First-principles data

Crystal	System	Method	Remark	IR intensity per cell with the field normal to the surface [km/mol]
amorphous InGaZnO4 with 6.9 OH per nm²	band of the antisymmetric Zn-O stretch of O bonded to Al and two Zn (mixed with the skeletal bend at Al bonded to two Cl and two O; one mode per cell) at the reacting site before the step O-H* + O-AlCl2* → (O)2AlCl* + HCl (earlier: AlCl3 monomer binds at O-H and loses Cl as HCl), 1.2 nm² cell	rev-vdW-DF2	not checked against measurements; one small patch, and a learned potential made the glass; other bonds also changed, which the equation doesn't show	2.5
(101) surface of α-cristobalite SiO2 with 4.9 Q³ silanols/nm²	band of the O-H stretch of hydrogen-bonded OH bonded to Hf (one mode per cell) at the reacting site after the step O-Hf(C5H5)(NMe2)(OH)* + H2O → O-Hf(C5H5)(OH)2* + HNMe2 (earlier: HfCp(NMe2)3 binds at O-H and loses NMe2 as HNMe2, then H2O replaces the grafted group's NMe2 with OH, releasing HNMe2), computational cell 1.6 nm² in area	DFT (PBEsol)	not checked against measurements; the product may have lower forms	130
OH-functionalized Si(111) surface with one group bonded to each top-layer Si	band of the Si-O stretch of OH bonded to Si (4 modes per cell) at the reacting site after the step O-H* + SiMe3(NMe2) → O-SiMe3* + HNMe2, computational cell 1.2 nm² in area	DFT (PBEsol)	not checked against measurements; an idealized termination; the product may have lower forms	59
β-Si3N4(0001) with surface densities of 6.0 nm⁻² for NH2 and 6.0 nm⁻² for NH	band of the Si-N stretch of NH bonded to Hf and Si (mixed with the rock of NH2 bonded to Si; one mode per cell) at the reacting site after the step N-H* + HfCp(NMe2)3 → N-Hf(C5H5)(NMe2)2* + HNMe2, computational cell 1.5 nm² in area	r²SCAN+rVV10	not checked against measurements; the product may have lower forms	100